DFT results

- supported Fe2 cluster on low-cristobalite SiO2(101) covered with OSiMe3 at 2.4 groups/nm² and OH at 2.4 groups/nm², lowest form found, unreacted with the surface: HSE06+D3(BJ)//r2SCAN+rVV10 (remark: the same calculation in r2SCAN+rVV10 missed its lab check; may include a change of the surface itself; an atom lies within the surface; rests on an intact structure that is metastable against reacting with the surface; the flat form isn't level) energy per atom to break the cluster up completely into isolated adatoms on the surface 0.26 eV, single-atom removal energy, referenced to an isolated adatom on the surface 0.52 eV, binding energy per atom relative to free atoms (positive = bound) 0.81 eV
- a 2-atom Rh cluster on monolayer 1T-PtSe2, lowest form found, unreacted with the surface: HSE06+D3(BJ)//r2SCAN+rVV10 (remark: the same calculation in r2SCAN+rVV10 missed its lab check; rests on an intact structure that is metastable against reacting with the surface) energy per atom to break the cluster up completely into isolated adatoms on the surface 0.27 eV
- In_6/β-Si3N4(0001) (bare surface), lowest form found, unreacted with the surface: HSE06+D3(BJ)//r2SCAN+rVV10 (remark: the same calculation in r2SCAN+rVV10 missed its lab check; the surface is metastable, as it has a lower form) energy per atom to break the cluster up completely into isolated adatoms on the surface 0.46 eV, binding energy per atom relative to free atoms (positive = bound) 3.53 eV, binding energy relative to separate adsorbed clusters of 4 and 2 atoms (positive if bound) 0.98 eV
- 4-atom gold nucleus on the surface of monolayer MoTe2, lowest form found, unreacted with the surface: PBEsol (remark: the same calculation in r2SCAN+rVV10 missed its lab check) energy per atom to break the cluster up completely into isolated adatoms on the surface 0.93 eV, single-atom removal energy, referenced to an isolated adatom on the surface 1.53 eV, per-atom energy with the bulk metal as zero 1.32 eV, binding energy per atom relative to free atoms (positive = bound) 2.42 eV, binding energy relative to separate adsorbed clusters of 2 and 2 atoms (positive if bound) 1.34 eV